Q: What does r²SCAN+rVV10 with HSE06 band edges give for a film of B3 AlSb(110) on monoclinic Ga2Se3(010)?
A: The valence band offset Ev(film) − Ev(substrate) is 0.631 eV and the conduction band offset Ec(film) − Ec(substrate) is 0.129 eV.

Q: What does r²SCAN+rVV10 with HSE06 band edges give for a film of trigonal MgI2(01-11) on cubic IrP3(100)?
A: The valence band offset Ev(film) − Ev(substrate) is -2.10 eV and the conduction band offset Ec(film) − Ec(substrate) is 1.34 eV.

Q: What does r2SCAN give for the (0001) surface of NaCuSi3S7 [P31] (remark: may be polar)?
A: The surface energy γ is 0.39 J/m^2.

Q: What does r²SCAN+rVV10 give for Nb(110) on ZrO2(001) (baddeleyite structure) (remark: this method failed a lab check: a work of adhesion's change between two substrates)?
A: The work of separation W_sep is 2.42 J/m^2, the work of adhesion (capped at twice the metal surface energy) is 2.42 J/m^2 and the Young contact angle θY is 91.3 degrees.